Computed values

transition-state theory on RPBE with PBEsol's prefactor gives a single Ir adatom on Pd(111) (remark: the same calculation in r2SCAN+rVV10 missed its lab check on barriers; the slab's magnetism may be an artefact; only a scale, as the barrier is under 3 kT) a hopping rate per path in the easiest direction at 250 °C of 2e+11 s⁻¹ and a hopping rate per path in the easiest direction at 400 °C of 3.4e+11 s⁻¹.
transition-state theory on PBEsol predicts that an Al self-adatom on Al(111) with 25 at.% Cr in the outermost layer (remark: not checked against measurements; the added element's arrangement is assumed) has a hopping rate per path in the easiest direction at 25 °C of 1.2e+07 s⁻¹, a hopping rate per path in the easiest direction at 100 °C of 1.2e+08 s⁻¹, a hopping rate per path in the easiest direction at 250 °C of 1.5e+09 s⁻¹ and a hopping rate per path in the easiest direction at 400 °C of 6.3e+09 s⁻¹.